Crystal, Symmetry, Method, Result
C10H10Cl6N2O2U, P-1, r2SCAN+rVV10, nitrogen electric field gradient (Vzz) 1.81 ×10²¹ V/m²; N quadrupolar asymmetry parameter ηQ 0.73; unsigned quadrupole coupling constant (QCC) of N 0.895 MHz; maximum nitrogen nuclear quadrupole resonance (NQR) frequency 0.835 MHz; uranium electric field gradient (Vzz) 73.1 ×10²¹ V/m²; U quadrupolar asymmetry parameter ηQ 0.13
Ba4 Mg1 O30 Ta10, Imm2, r2SCAN, magnesium electric field gradient (Vzz) 1.21 ×10²¹ V/m²; Mg quadrupolar asymmetry parameter ηQ 0.67; unsigned quadrupole coupling constant (QCC) of Mg 5.83 MHz; maximum magnesium nuclear quadrupole resonance (NQR) frequency 1.63 MHz